First-principles data

SevenNet-0 (machine-learned potential) gives YLu2TaO7 (Cmcm) a shear modulus (Hill average) of 88.67 GPa, a Young's modulus (Hill average) of 225.8 GPa, a Poisson's ratio (Hill average) of 0.274, a longitudinal speed of sound in a polycrystal of 5.773 km/s, a transverse speed of sound in a polycrystal of 3.223 km/s and an elastic Debye temperature of 455.0 K.
PET-OMat-S (machine-learned potential) gives orthorhombic NiCuSn8 (#21) a shear modulus (Hill average) of 17.19 GPa, a Young's modulus (Hill average) of 45.55 GPa, a Poisson's ratio (Hill average) of 0.325, a longitudinal speed of sound in a polycrystal of 3.000 km/s, a transverse speed of sound in a polycrystal of 1.527 km/s and an elastic Debye temperature of 176.2 K.
PET-OMat-S (machine-learned potential) predicts that rhombohedral TiNi2Si3 (#160) has a shear modulus (Hill average) of 69.39 GPa, a Young's modulus (Hill average) of 180.1 GPa, an elastic constant C11 of 253.2 GPa, an elastic constant C12 of 102.6 GPa, an elastic constant C13 of 93.88 GPa and an elastic constant C33 of 248.5 GPa.
MEAM (force field) predicts that tetragonal Co2FeNi3 (#123) has a shear modulus (Hill average) of 87.39 GPa, a Young's modulus (Hill average) of 228.2 GPa, an elastic constant C11 of 341.5 GPa, an elastic constant C12 of 95.80 GPa, an elastic constant C13 of 144.0 GPa and an elastic constant C33 of 312.4 GPa.